{"formula": "nickel monoaluminide (NiAl)", "sg": "Pm-3m", "case": "randomly distributed Sn_Al substitutional defects, Al-site fraction 50%, overall site fraction 25.0/100", "xc": "DFT-PBEsol", "remark": "the lattice partly rebuilt itself on relaxing; a cell changed shape, which a film might not allow", "typical nearest-neighbor distance d(Al–Al) [Å]": 2.82, "typical shortest Al–Sn distance for each Al atom [Å]": 2.92, "typical shortest Al–Ni distance for each Al atom [Å]": 2.42, "typical nearest-neighbor distance d(Sn–Sn) [Å]": 3.08, "typical shortest Sn–Ni distance for each Sn atom [Å]": 2.55, "typical nearest-neighbor distance d(Ni–Ni) [Å]": 2.72}
{"formula": "Hf0.5Zr0.5O2-on-SiO2 dielectric stack on the (001) surface of silicon", "case": "Si atom (bonded to 3 O at 1.62 to 1.67 Å and 1 Si at 2.42 Å; 1.3 Å from the defect's centre; 1.1 Å into the amorphous SiO2 from the SiO2/Hf0.5Zr0.5O2 interface nearest the channel's lower face) at an O vacancy (charge 0; 2.3 Å into the amorphous SiO2 from the SiO2/Hf0.5Zr0.5O2 interface nearest the channel's lower face) in a stack", "xc": "DFT-HSE06", "remark": "one small model of the interface; includes a wider rearrangement of the stack", "q_IAO(Si) in the ground state [e]": 1.36}
{"formula": "single Bi adatom at a triangular-microfacet step edge (B step) on the (0001) face of Ti", "xc": "DFT-PBEsol", "remark": "the same calculation in r2SCAN+rVV10 missed its lab check on barriers", "hop barrier for an adatom attached at the step's foot, moving along the step [eV]": 0.088}
{"formula": "zinc-blende AlAs", "sg": "F-43m", "case": "C on As's site next to Te on As's site, charge 0, Cs symmetry", "xc": "DFT-r2SCAN", "remark": "further local modes may be missing", "mean C–Al distance over 4 neighbors of the defect C atom in a 64-site cell with one k-point [Å]": 2.022, "total spin magnetic moment [Bohr magnetons]": 0}
{"formula": "F/Nb(110) with 1.1 F atoms nm⁻² adsorbed on the originally clean surface", "case": "reaction F(g) → F(surface), 0.92 nm^2 surface supercell", "xc": "r2SCAN+rVV10", "remark": "this method missed its lab check", "mean reaction energy between zero coverage and this coverage [eV]": -5.93}
{"formula": "clean β-Si3N4(0001) surface", "case": "F atom (bonded to Si of the surface) of reacted SiF4 (split into F3Si (on N and Si) and F (on Si)), adsorbed at an areal density of 0.67/nm²", "xc": "r2SCAN ΔSCF on r2SCAN+rVV10 geometries", "remark": "not checked against measurements; the surface is metastable, as it has a lower form; other products may be lower", "chemical shift ΔEb of the fluorine 1s binding energy relative to fluorine bonded to silicon in SiF4 vapour [eV]": -2.73, "initial-state contribution to the F 1s core-level shift relative to F bonded to Si in gas-phase SiF4 [eV]": -0.71, "final-state term of ΔBE(F 1s) vs. gas-phase SiF4 (reference F bonded to Si) [eV]": -2.02}
{"formula": "interstitial O near the interface of Al2O3 on cation-terminated In0.5Ga0.5As(001)", "case": "9.0 Å into the In0.5Ga0.5As from interface 2, the lower cation-terminated (001) face of In0.5Ga0.5As against Al2O3, bonded to 1 As + 1 Ga at charge 0, bonded to 2 Ga + 2 In at charge -2, Fermi level at the VBM of In0.5Ga0.5As, against O2 molecules", "xc": "DFT-r2SCAN", "remark": "one site in one model; not checked against measurements", "defect formation energy in charge state 0 [eV]": -1.22}
{"formula": "gas-phase reaction SiH2I2 + HN(CH3)2 → SiHI2N(CH3)2 + H2", "xc": "ωB97X-D3(BJ)", "length of the new silicon–nitrogen bond in the first reaction product [Å]": 1.70, "MBO(Si–N) for the new bond in the first product": 1.25, "Hirshfeld charge of Si in the first product [e]": 0.29, "r(H-H) for the newly formed bond in product 2 [Å]": 0.76, "Mayer bond order between the two newly bonded H atoms of the second product": 1.00}
{"formula": "amorphous In-Ga-Zn oxide (In:Ga:Zn = 2:1:1)", "case": "O atom (bonded to 1 In and 2 Ga; 2.70 Å from the defect) at an O vacancy holding one H (charge +1; as H on metal; the missing O was bonded to 3 In; nearest metals In at 1.9 Å, In at 2.1 Å, In at 2.3 Å, In at 3.1 Å and Ga at 3.3 Å)", "xc": "LAK on r2SCAN geometries", "remark": "such values missed their lab check; a learned potential made the glass", "¹⁷O C_Q [MHz]": 2.94}
{"formula": "Ga substituting for Si near the Si3N4/Al0.25Ga0.75N interfaces on both polar faces", "case": "4.0 Å into the a-Si3N4 layer from interface 1 with the (0001) metal face of Al0.25Ga0.75N, bonded to 4 N", "xc": "DFT-HSE06", "remark": "one site in one model", "net magnetic moment (spin only) in charge state 0 [Bohr magnetons]": 1, "nearest-neighbor distance of the Ga atom, to N, charge state 0 [Å]": 1.810, "q_IAO(Ga), charge state 0 [e]": 0.89, "maximum on-site spin moment from Hirshfeld partitioning, on N, charge state 0 [Bohr magnetons]": 0.55}
{"formula": "gaseous Mo(SiHCl2)Cp(CO)2", "xc": "ωB97X-D3(BJ)", "permanent electric dipole moment (μ) [D]": 3.72}
{"formula": "the gas-phase protolysis SiI(CH3)3 + HI → SiI2(CH3)2 + CH4", "xc": "PBE0-D3(BJ)//ωB97X-D3(BJ)", "remark": "the same calculation in ωB97M-V missed its lab check on activation energies", "activation enthalpy at 298 K relative to the separated reactants on the singlet surface [kJ mol⁻¹]": 132.5}
{"formula": "wurtzite beryllium oxide", "sg": "P63mc", "case": "F on the O site adjacent to B on the Be site, charge 0, atom: O with 1 B at 1.45 Å and 2 Be at 1.59 to 1.60 Å, 1.5 Å from the defect", "xc": "DFT-r2SCAN", "ground-state partial charge on oxygen from Bader analysis [e]": -1.67, "defect-induced change in the Bader charge on oxygen [e]": 0.05}
{"formula": "GeH2(GeH3)-GeH3 germanium cluster model with its Ge-Ge bond oxidized by H2O2 and F⁻ in aqueous solution", "case": "3 extra explicit H2O, preassociated etchant at 1 mol/L, concerted oxidation", "xc": "r2SCAN-D4/SMD//B3LYP-D4", "remark": "this method missed its lab check", "relative Gibbs energy of the TS referenced to separated reactants (2 Ge-O bonds formed, Ge-Ge bond broken, O-O bond broken, H transferred, 25 °C) [kJ mol⁻¹]": 127.4}
{"formula": "initially bare Si(100), with buckled dimers (p(2×2)), after adsorbing 6.8 S per nm²", "case": "1.18 nm² cell", "xc": "r2SCAN+rVV10", "remark": "a rebuilt layer, which a real surface needn't reach; this method missed its lab check on level shifts", "shift of the vacuum level from the unmodified surface, relative to the potential deep in the slab [eV]": 0.58}
{"formula": "amorphous In-Ga oxide (In:Ga = 2:1)", "case": "In atom (bonded to 7 O; to 6 O without the defect; 2.56 Å from the defect) at interstitial H (charge +1; as a hydroxyl; nearest metals In at 2.5 Å, In at 2.6 Å, Ga at 2.6 Å, In at 3.0 Å and In at 3.3 Å)", "xc": "LAK on r2SCAN geometries", "remark": "such values missed their lab check, which had only other elements; a learned potential made the glass; the sign means little, as η is near 1", "¹¹⁵In quadrupolar coupling constant C_Q [MHz]": 243}
{"formula": "amorphous Si2N2O surface bearing 1.7 NH2, 3.4 OH and 3.4 NH nm⁻²", "case": "F atom (bonded to Hf; accepting an H bond from O; one of 2 alike) of intact adsorbed HfF4, adsorbed at an areal density of 0.85/nm²", "xc": "r2SCAN ΔSCF on r2SCAN+rVV10 geometries", "remark": "not checked against measurements; one small patch, and a learned potential made the glass; the surface is metastable, as it has a lower form", "chemical shift ΔEb of the fluorine 1s binding energy relative to fluorine bonded to hafnium in HfF4 vapour [eV]": -2.75, "initial-state contribution to the F 1s core-level shift relative to F bonded to Hf in gas-phase HfF4 [eV]": -1.52, "final-state term of ΔBE(F 1s) vs. gas-phase HfF4 (reference F bonded to Hf) [eV]": -1.23}
{"formula": "Ta-doped β-Ga2O3 (C2/m, 8.33% of Ga sites substituted, 3.2×10²¹ cm⁻³)", "case": "periodic neutral impurity centers of C1h symmetry, 6 O in the first coordination shell, pristine r2SCAN lattice vectors, non-SOC calculation", "xc": "TASK on r2SCAN geometries", "remark": "not checked against measurements; dopant states pin the Fermi level, so the carrier count is an estimate", "rigid-band Fermi level above the CBM of the pristine host at the same electron density [eV]": 1.135, "DOS(EF) of the pristine host under equivalent rigid-band electron doping [per eV per cm³]": 2.1e+21}
{"formula": "hydroxylated m-HfO2(-111) with terminal and bridging OH coverages of 2.3 and 2.3 nm⁻²", "case": "surface O atom (bonded to Hf, and to Sb of the adsorbate; accepting an H bond from O; level with the adsorbate-free surface's top heavy atom) beside the adsorbed product of the step O-H* + Sb(NMe2)3 → O-Sb(NMe2)2* + HNMe2, adsorbed at an areal density of 0.76/nm²", "xc": "r2SCAN on r2SCAN+rVV10 geometries", "remark": "the product may have lower forms; less sure, as electrons probably drifted into a level that the hole pulls down", "Bader charge of O with the core hole (hole charge included) [e]": -0.77}
{"formula": "the reaction CH3* → CH2* + H* on Al/Ru-terminated RuAl(110)", "xc": "harmonic transition-state theory on optB88-vdW//rev-vdW-DF2", "remark": "the same calculation in rev-vdW-DF2 missed its lab check on barriers", "base-10 logarithm of the forward reaction rate constant in s⁻¹ at 200 °C": 10.4, "base-10 logarithm of the forward reaction rate constant in s⁻¹ at 300 °C": 10.9, "base-10 logarithm of the forward reaction rate constant in s⁻¹ at 400 °C": 11.2, "lg(k_rev/s⁻¹) at 300 °C, site-normalised, unit coverages": 8.0}
{"formula": "amorphous indium-gallium oxide (1:2 In:Ga)", "case": "In atom (bonded to 5 O; 3.73 Å from the defect) at interstitial H (charge -1; as a hydroxyl; nearest metals Ga at 2.5 Å, Ga at 2.6 Å, In at 2.6 Å, Ga at 2.8 Å and In at 2.8 Å)", "xc": "DFT-r2SCAN", "remark": "not checked against measurements; a learned potential made the glass; metals trap two of the electrons, and in HSE06 such forms are almost never as stable as charge +1; includes a lasting rearrangement of the glass; without the cell's charged background, about 0.2 eV higher per unit of positive charge; with the core hole its sign may differ", "initial-state In 1s core-level binding energy shift relative to the In average in the defect-free film [eV]": 0.28, "change in the atom's initial-state In 1s binding energy on introducing the defect [eV]": 0.13}
{"formula": "fluorinated anatase TiO2 (101), terminal F density 5.2 nm⁻², bridging F density 5.2 nm⁻²", "case": "C atom (bonded to H and 2 C) of intact adsorbed acetylacetone (enol), adsorbed at an areal density of 0.86/nm²", "xc": "PBEsol ΔSCF on r2SCAN+rVV10 geometries", "remark": "its lab check passed, but had no case like this; a bond of the surface opens", "C 1s binding energy (referenced to the vacuum level of the adsorbate-free surface, calibrated to one measured line) [eV]": 291.29}
{"formula": "a-SiO2 with 4.1 F/nm²", "case": "ligand transfer F* + HCOOH → HCOO* + HF, which hands HCOO to a top Si atom (originally bonded to 3 O and 1 F), 1.45 nm^2 surface supercell", "xc": "HSE06-D3(BJ)//r2SCAN+rVV10", "remark": "not checked against measurements; one patch of a glass that a learned potential made; the surface is metastable, as it has a lower form", "E_ads before reaction (negative = bound) [eV]": -0.52, "energy change of reaction, separated reactants to products after desorption [eV]": 0.51, "ΔE_rxn (separated reactants → adsorbed products, before desorption) [eV]": 0.06, "energy change on desorption of the gaseous product [eV]": 0.45}
{"formula": "gaseous SnCl2I2", "case": "name: dichlorodiiodotin", "xc": "G0W0@ωB97X-D3(BJ)//ωB97X-D3(BJ)", "remark": "not checked against measurements", "ionisation energy of occupied level 2, counted from the highest, degenerate levels grouped [eV]": 10.7, "ionisation energy of occupied level 3, counted from the highest, degenerate levels grouped [eV]": 11.4, "ionisation energy of occupied level 4, counted from the highest, degenerate levels grouped [eV]": 12.1, "ionisation energy of occupied level 5, counted from the highest, degenerate levels grouped [eV]": 12.1, "ionisation energy of occupied level 6, counted from the highest, degenerate levels grouped [eV]": 13.2, "ionisation energy of occupied level 7, counted from the highest, degenerate levels grouped [eV]": 13.7}
{"formula": "w-aluminum nitride", "case": "Mo on the Al site, total magnetic moment 1 μB for q = +2 and 2 μB for q = +1", "xc": "HISS + one-dimensional multiphonon theory with HSE06 coupling", "remark": "from an extrapolated curve; other routes probably dominate; such values missed their lab check badly, and real capture can be far faster", "σp (direct multiphonon, 300 K, q = +1) [cm²]": 2e-23}
{"formula": "GaN(0001) with every outermost Ga singly capped (NH2:NH3 = 3:1), after adsorptive uptake of 7.6 HCl nm⁻²", "case": "1.05 nm^2 surface supercell", "xc": "rev-vdW-DF2//r2SCAN+rVV10", "remark": "a rebuilt layer, which a real surface needn't reach; the polar slab has an unscreened field", "shift of the vacuum level from the unmodified surface, relative to the potential deep in the slab [eV]": 0.50}
{"formula": "ordered Hf0.5Zr0.5O2", "sg": "Pc", "case": "Y on the Zr site adjacent to Al on the Zr site, ordered phase of the alloy, minimum-energy defect configuration at each q", "xc": "DFT-r2SCAN", "remark": "not checked against measurements", "defect relaxation volume for q = 0 [Å^3]": 5.8, "formation energy sensitivity to equibiaxial tensile strain in the (001) plane for the defect with charge 0, ∂E_form/∂ε [meV/%]": -58, "∂E_form/∂ε for [100] uniaxial loading with free lateral relaxation, tensile strain positive, charge 0 [meV/%]": -6}
{"formula": "ditantalum nitride (Ta2N)", "sg": "P-3m1", "case": "free-standing (0001) nanofilm (thickness 2.94 nm), [1-100] transport at 300 K, 18 atomic layers, two Ta-terminated surfaces with an as-cut outer Ta–N interlayer distance of 1.26 Å", "xc": "PBEsol on rescaled r2SCAN geometries", "remark": "not checked against measurements", "ballistic conductance per unit width [G₀/nm]": 21.3, "ballistic Landauer conductance per cross-sectional area G/A [×10¹⁵ S/m²]": 0.563, "specific ballistic conductance (G/A) divided by its bulk value": 0.808, "conductivity ratio σ/σ_bulk assuming equal, constant relaxation times": 0.615}
{"formula": "loss of one Cl atom from adsorbed Al(CH3)2Cl to the Co(0001) surface, leaving Al(CH3)2* and Cl*", "xc": "optB88-vdW//rev-vdW-DF2", "remark": "the same calculation in rev-vdW-DF2 missed its lab check; it probably has a faster way to split; only an estimate, as no saddle converged; a reactant or product has no intact minimum; further bonds break past the saddle", "ETS − E(gas-phase reactant) [eV]": -0.18}
{"formula": "H_i near the a-La2O3/a-HfO2 interface", "case": "6.3 Å deep in the amorphous La2O3 measured from interface #2, number of bonds: 1 to O for charge +1 e, 4 to La for charge -1 e", "xc": "DFT-r2SCAN", "remark": "one site in one model; the H stays a proton, with its electrons on the stack's own atoms; its depth differs with its charge; the same calculation in HSE06 missed its lab check", "effective Hubbard correlation energy U of the defect at charge 0 [eV]": -1.93}
{"formula": "niobium diboride (NbB2)", "sg": "P6/mmm", "case": "Sb interstitial migration", "xc": "RPBE on r2SCAN geometries", "remark": "not checked against measurements", "barrier to migration parallel to the (001) plane [eV]": 1.80, "Em (3D), upper bound [eV]": 4.20, "dissolution energy of Sb at the rate-limiting saddle point (reference: bulk antimony) [eV]": 15.21, "energy cost of the true interstitial over the most stable form, where it replaces a host atom on its site [eV]": 0.27, "migration barrier for purely interstitial diffusion, without occupying a host lattice site [eV]": 4.18}
{"formula": "amorphous 5:1:6 indium-gallium-zinc oxide", "case": "O atom (bonded to 1 In and 3 Zn; 2.85 Å from the defect) at interstitial H (charge -1; as a hydroxyl; nearest metals Zn at 2.3 Å, Zn at 2.4 Å, Zn at 2.5 Å, In at 2.5 Å and Zn at 2.8 Å)", "xc": "HSE06 on r2SCAN geometries", "remark": "such values missed their lab check; a learned potential made the glass; it may ionize in a larger cell; metals trap two of the electrons, and in HSE06 such forms are almost never as stable as charge +1", "¹⁷O C_Q [MHz]": -1.14}